HCl* → Cl* + H* on Ru(0001) by harmonic transition-state theory on optB88-vdW//rev-vdW-DF2 (remark: the same calculation in rev-vdW-DF2 missed its lab check on barriers; no saddle was found on the path) -> log10 of the forward rate constant in s⁻¹ (200 °C) 12.3, log10 of the forward rate constant in s⁻¹ (300 °C) 12.5, log10 of the forward rate constant in s⁻¹ (400 °C) 12.7, log10 of the backward rate constant in s⁻¹ (300 °C, per site at unit coverages) -2.8, log10 of the reaction probability per collision from the gas (300 °C) 0.0
reaction MoO2(acac)2* + O* → MoO2(CH3C(O)CHC(CH2)O)(acac)* + OH* on Mo(111), acac: acetylacetonate by harmonic transition-state theory on rev-vdW-DF2 (remark: this method missed its lab check on barriers) -> log10 of the forward rate constant in s⁻¹ (200 °C, per site at unit coverages) 6.2, log10 of the forward rate constant in s⁻¹ (300 °C, per site at unit coverages) 7.3, log10 of the forward rate constant in s⁻¹ (400 °C, per site at unit coverages) 8.1, log10 of the backward rate constant in s⁻¹ (300 °C, per site at unit coverages) 1.5